Q: What does r²SCAN+U give for lanthanum iron gold oxide (LaFe4Au3O12) (No. 204)?
A: The incompressibility is 202 GPa.

Task: estimate the r²SCAN result for BiAs3O6 (No. 19).
Answer: incompressibility 22 GPa

Task: estimate the r²SCAN+rVV10 result for TlSbO3 (R3m).
Answer: incompressibility 140 GPa

Q: What does r²SCAN+U give for titanium oxide (Ti4O5) (No. 87)?
A: The incompressibility is 180 GPa.

Task: estimate the r²SCAN+rVV10 result for In2WO4 (C2).
Answer: incompressibility 21 GPa

Q: What does r²SCAN give for Hf2Sn (P63/mmc)?
A: The incompressibility is 121 GPa.

Task: estimate the r²SCAN+rVV10 result for thallium magnesium telluride (Tl2Mg5Te8) (No. 119).
Answer: incompressibility 30 GPa

Q: What does r²SCAN give for FeCo4Ga (C2/m)?
A: The incompressibility is 181 GPa.

Q: What does r²SCAN+rVV10 give for protactinium chloride (PaCl5) (No. 15)?
A: The incompressibility is 13 GPa.

Task: estimate the r²SCAN+rVV10 result for FeW4(N2)2(N3)22Br (P1).
Answer: incompressibility 12 GPa

Q: What does r²SCAN give for Ta3W4C2 (I4/mmm)?
A: The incompressibility is 293 GPa.

Q: What does GGA-PBEsol give for lanthanum rhenium germanide (LaRe4Ge2) (No. 58)?
A: The incompressibility is 220 GPa.

Q: What does r²SCAN+D4 give for ZrF2 (P63/mmc)?
A: The incompressibility is 53 GPa.

Task: estimate the r²SCAN+rVV10 result for strontium bismuth antimonide (Sr5Bi2Sb2) (No. 64).
Answer: incompressibility 34 GPa

Task: estimate the r²SCAN+rVV10 result for SnGe2Si2 (No. 12).
Answer: incompressibility 73 GPa

Q: What does r²SCAN+U give for manganese tin oxide (MnSnO4) (No. 65)?
A: The incompressibility is 221 GPa.

Q: What does r²SCAN give for titanium osmium silicide (Ti2Os3Si) (No. 71)?
A: The incompressibility is 285 GPa.

Task: estimate the r²SCAN result for the Y-Hf-Sn compound YHfSn (No. 129).
Answer: incompressibility 82 GPa

Q: What does r²SCAN+rVV10 give for LaBi15W8O48 (P1)?
A: The incompressibility is 65 GPa.

Q: What does r²SCAN+rVV10 give for thallium lutetium oxide (TlLuO2) (No. 166)?
A: The incompressibility is 106 GPa.

Task: estimate the r²SCAN+rVV10 result for Hg8Cd15SnSe8S16 (No. 1).
Answer: incompressibility 51 GPa

Q: What does r²SCAN+rVV10 give for Li2Mg5BeIn2Te10 (No. 1)?
A: The incompressibility is 35 GPa.

Task: estimate the r²SCAN result for NaLa7Ru3Rh4Si5 (No. 44).
Answer: incompressibility 49 GPa

Q: What does r²SCAN give for the Ta-Co-Ir compound TaCoIr2 (No. 123)?
A: The incompressibility is 279 GPa.